According to SG4, a neutral vacant Sb site (site 2 of 6) in ordered In0.125Ga0.875As0.25Sb0.75 (P1) (vs. pure elements, 32 atoms/cell) (remark: doubtful: it includes the strain energy of another functional's geometry) has a formation energy of 2.58 eV.
At the vdW-DF2 level, a neutral Pd vacancy (site 2 of 4) in Pd9AgZn2 (P4/mmm) (48-atom cell, from the pure elements) (remark: doubtful: it includes the strain energy of another functional's geometry) shows a formation energy of -0.27 eV.
According to LDA, the neutral H interstitial in SrAg2Zn (R3m) (vs. pure elements, 32 atoms/cell) (remark: doubtful: it includes the strain energy of another functional's geometry) has a formation energy of -0.43 eV.
According to PET-OMat-S (machine-learned potential), a neutral vacant Al site (6-fold site) in Ba4SrGaAl5 (P-6m2) (vs. pure elements, 33 atoms/cell) has a formation energy of 1.48 eV.
At the HSE06 level, a neutral native O interstitial in Sc4O (Pm-3m) (in the oxygen-rich limit, using a cell of 35 atoms) (remark: doubtful: it includes the strain energy of another functional's geometry) shows a formation energy of -6.51 eV.
At the PET-OMat-S (machine-learned potential) level, the neutral Ar interstitial in monoclinic Ba2CuSi2O7 (vs. pure elements, 24 atoms/cell) shows a formation energy of 2.04 eV.
According to r2SCAN, a neutral Si vacancy in Mo2SiGe3 (Cm) (36-atom cell, from the pure elements) has a formation energy of 2.26 eV.
At the r²SCAN+D3(BJ) level, a neutral vacant As site in ZrPd5As (P4/mmm) (vs. pure elements, 28 atoms/cell) shows a formation energy of 1.43 eV.
According to SevenNet-0 (machine-learned potential), a neutral vacant Sn site (site 1 of 2) in SnSi6 (Cm) (in the tin-rich limit, using a cell of 42 atoms) has a formation energy of 1.28 eV.
At the PET-MAD-S 1.6 (machine-learned potential) level, a neutral native Hf interstitial in Hf12TiAl3 (P4/mmm) (vs. pure elements, 32 atoms/cell) shows a formation energy of 2.95 eV.
According to BLYP, a neutral vacant N site (site 1 of 2) in Ga5N2PAs2 (Cm) (vs. pure elements, 30 atoms/cell) (remark: doubtful: it includes the strain energy of another functional's geometry) has a formation energy of 0.66 eV.
At the LDA level, a neutral Sb vacancy in Sn3Sb2As (I4/mmm) (30-atom cell, from the pure elements) (remark: doubtful: it includes the strain energy of another functional's geometry) shows a formation energy of 1.07 eV.
At the PBEsol level, a neutral vacant La site in La2Rh3Al (R-3m) (vs. pure elements, 24 atoms/cell) shows a formation energy of 2.25 eV.
According to BEEF-vdW, a neutral vacant Te site in a sheet of ZrSeTe (vs. pure elements, 48 atoms/cell) (remark: doubtful: it includes the strain energy of another functional's geometry) has a formation energy of 1.81 eV.
According to r2SCAN, a neutral vacant Au site (10-fold site) in Mn2Au3 (Fmmm) (in the manganese-rich limit, using a cell of 30 atoms) (remark: doubtful: it includes the strain energy of another functional's geometry) has a formation energy of 0.78 eV.
At the PBEsol level, a neutral vacant Zn site (site 5 of 7) in ordered Mg0.125Zn0.875O (Cm) (vs. pure elements, 32 atoms/cell) shows a formation energy of 5.58 eV.
According to PET-OMat-S (machine-learned potential), a neutral vacant Co site (site 1 of 5) in IrCo14Pt (P4/mmm) (vs. pure elements, 32 atoms/cell) has a formation energy of 1.81 eV.
According to PBEsol, a neutral vacant In site (site 5 of 7) in ordered In0.875Ga0.125P0.875Sb0.125 (Cm) (vs. pure elements, 32 atoms/cell) (remark: doubtful) has a formation energy of 3.67 eV.
At the PET-OMat-S (machine-learned potential) level, the neutral N interstitial in Fe7Pt (Im-3m) (in the platinum-rich limit, using a cell of 32 atoms) shows a formation energy of 0.07 eV.
At the MACE-MPA-0 (machine-learned potential) level, neutral Sn on the Au site (next to 1 Au, 1 In and 6 Sn) in Au4In3Sn2Sb (P3m1) (vs. pure elements, 30 atoms/cell) shows a formation energy of 0.66 eV.
According to HSE06, a neutral vacant Te site (site 1 of 3) in ordered Sn0.2Ge0.8S0.4Te0.6 (Cm) (vs. pure elements, 30 atoms/cell) (remark: doubtful: it includes the strain energy of another functional's geometry) has a formation energy of 1.59 eV.
According to r²SCAN-L, a neutral vacant Te site (site 2 of 3) in ordered Cd0.25Zn0.75S0.25Te0.75 (Pm) (vs. pure elements, 32 atoms/cell) (remark: doubtful: it includes the strain energy of another functional's geometry) has a formation energy of 3.19 eV.
According to TM, a neutral O vacancy in Cs3AuO (P63/mmc) (30-atom cell, from the pure elements) (remark: doubtful: it includes the strain energy of another functional's geometry) has a formation energy of 3.38 eV.
According to PET-OMAD-S (machine-learned potential), a neutral vacant As site (next to 1 Al and 3 Ga) in Ga2AlAs3 (P21) (vs. pure elements, 72 atoms/cell) has a formation energy of 3.06 eV.